First-principles data

transition-state theory on r2SCAN+rVV10 predicts that the reaction W-O + HF → W-F + H-O of one molecule with one W-O bond in WO3 with an amorphous structure (scission of a representative 1.93 Å bond, with 6 O around the attacked tungsten and 2 W subtending 109° at the leaving oxygen) (remark: not checked against measurements; a learned potential made the glass; its cells are open ones, with large voids; the search is unsure in glasses with a metal; the attacked bond doesn't fully break; no tunnelling or back reaction) has a log10 rate coefficient (s⁻¹, molecule already at the bond, 400 °C) of 5.9, a log10 of the reaction rate per bond in s⁻¹ at 400 °C, in equilibrium with the gas at 1 bar of 2.9, a log10 rate coefficient (s⁻¹, molecule already at the bond, 900 °C) of 8.3 and a log10 of the reaction rate per bond in s⁻¹ at 900 °C, in equilibrium with the gas at 1 bar of 4.0.

r2SCAN+rVV10 gives an m-HfO2 (001) slab in vacuum (P21/c, 6 cation layers) (2×1 cell, bare, 2 Nd_Hf + 1 V_O per 53 Å² cell, dopants in the second cation layer) (remark: not checked against measurements) a mean change on doping in the bond vectors of cation layer 1, counted from the face near the dopants of 0.47 Å, a mean change on doping in the bond vectors of cation layer 2, counted from the face near the dopants of 0.55 Å, a mean change on doping in the bond vectors of cation layer 3, counted from the face near the dopants of 0.15 Å, a mean change on doping in the bond vectors of cation layer 4, counted from the face near the dopants of 0.05 Å, a mean change on doping in the bond vectors of cation layer 5, counted from the face near the dopants of 0.02 Å and a mean change on doping in the bond vectors of cation layer 6, counted from the face near the dopants of 0.01 Å.

r2SCAN meta-GGA predicts that an O atom (bonded to 1 In and 2 Ga; to 1 In and 3 Ga without the defect; 3.68 Å from the defect) at an O vacancy holding two H (charge +2; as one H on metal and a hydroxyl; the missing O was bonded to 2 In and 2 Ga; nearest metals Ga at 1.9 Å, Ga at 2.4 Å, In at 2.5 Å, In at 3.0 Å and In at 3.4 Å) in amorphous indium gallium zinc oxide with an atomic ratio of In:Ga:Zn = 2:3:1 (remark: such values missed their lab check; a learned potential made the glass) has a C_Q(¹⁷O) of 5.00 MHz and a quadrupolar asymmetry parameter η_Q of 0.22.

r2SCAN+rVV10 gives the removal of one surface atom as CH(g) on diamond(100)-(2×1) with H on both atoms of every dimer, one each (1.01 nm² slab cell) (remark: not checked against measurements; an upper bound) a ΔE_rem (minimum over sites found, any ligands supplied by the surface) of 10.74 eV.

LAK on r2SCAN geometries gives an O atom (neighbours Zn at 1.99 Å (which has 4 O), Zn at 2.01 Å (4 O), Zn at 2.05 Å (4 O), In at 2.17 Å (5 O); 2.59 Å from the defect) at an O vacancy (charge +2; the missing O was bonded to 1 In and 3 Zn; nearest metals Zn at 1.9 Å, Zn at 2.3 Å, In at 2.3 Å, Zn at 2.6 Å and Zn at 2.9 Å) in In-Zn-O in the amorphous phase (In:Zn at. ratio 1:2) (remark: such values missed their lab check; a learned potential made the glass) a C_Q(¹⁷O) of -2.16 MHz and a quadrupolar asymmetry parameter η_Q of 0.81.

harmonic transition-state theory on optB88-vdW//rev-vdW-DF2 predicts that MoO(C6H6)* → Mo(C6H6)* + O* on Mo(110) precovered with 10.7 O/nm² (slab cell with a surface area of 1.12 nm²) (remark: the same calculation in rev-vdW-DF2 missed its lab check on clean surfaces' barriers; the layer rearranges into a higher form than its reference, and a lower one may exist; the layer has a lower arrangement that the search missed; the barrier may be far too high, as the path may not begin at the reactant's lowest pose; may be too fast, as any rise to the separated fragments isn't counted) has a log10 of the rate constant of the forward reaction in s⁻¹ at 300 °C of -1.3.

r2SCAN meta-GGA gives an O atom (bonded to 2 In and 2 Zn; 3.22 Å from the defect) (the higher in shift of 2 such) at an O vacancy holding two H (charge 0; as two H on metals; the missing O was bonded to 2 In and 1 Zn; nearest metals Zn at 2.0 Å, In at 2.1 Å, Zn at 2.9 Å, In at 3.1 Å and Zn at 3.4 Å) in amorphous indium gallium zinc oxide with an atomic ratio of In:Ga:Zn = 2:1:2 (remark: not checked against measurements; a learned potential made the glass; includes a lasting rearrangement of the glass; with the core hole its sign may differ) an initial-state O 1s core-level binding energy shift relative to the O average in the defect-free film of 0.01 eV and an initial-state contribution to the O 1s binding energy shift, referenced to the same atom with no defect present of 0.50 eV.

rev-vdW-DF2 gives the band of the O-H stretch of hydrogen-bonded OH bonded to two Hf (the highest in wavenumber of 3 such; one mode per cell) at the reacting site before the step O-H* + (O)2HfCl2* → (O)3HfCl* + HCl (earlier: HfCl4 binds at O-H and loses Cl as HCl, then the grafted group loses Cl as HCl to another O-H; one surface proton had also moved) on hydroxylated (001) surface of monoclinic HfO2 with 7.6 bridging OH groups per nm² (1.1 nm² per periodic cell) (remark: not checked against measurements) an infrared band strength per cell for out-of-plane polarisation of 1.9 km/mol.